Simulation summary

CsLi<sub>3</sub>Zn<sub>2</sub>O<sub>4</sub> (Imm2, no. 44) / the learned potential PET-MAD, at its own relaxed structure and not DFT's / V<sub>0</sub> (MLIP-relaxed structure) 12.78 A^3/atom / E<sub>f</sub> (MLIP energies, MLIP-relaxed geometries) -1.709 eV/atom / formation energy with respect to competing phases, with relaxations and energies from the same ML interatomic potential 79 meV per atom
Bi<sub>2</sub>Hf<sub>4</sub>N<sub>3</sub> (P6<sub>3</sub>mc, no. 186) / the learned potential PET-MAD, at its own relaxed structure and not DFT's / V<sub>0</sub> (MLIP-relaxed structure) 17.25 A^3/atom / E<sub>f</sub> (MLIP energies, MLIP-relaxed geometries) -1.291 eV/atom / formation energy with respect to competing phases, with relaxations and energies from the same ML interatomic potential 23 meV per atom
KLi<sub>3</sub>O<sub>2</sub> (P31m, no. 157) / the learned potential PET-MAD, at its own relaxed structure and not DFT's / V<sub>0</sub> (MLIP-relaxed structure) 11.51 A^3/atom / E<sub>f</sub> (MLIP energies, MLIP-relaxed geometries) -1.750 eV/atom / formation energy with respect to competing phases, with relaxations and energies from the same ML interatomic potential 43 meV per atom
LiY<sub>2</sub>FeBr<sub>2</sub> (P-3m1, no. 164) / the learned potential PET-OMATPES, at its own relaxed structure and not DFT's / V<sub>0</sub> (MLIP-relaxed structure) 23.18 A^3/atom / E<sub>f</sub> (MLIP energies, MLIP-relaxed geometries) -0.899 eV/atom / formation energy with respect to competing phases, with relaxations and energies from the same ML interatomic potential 190 meV per atom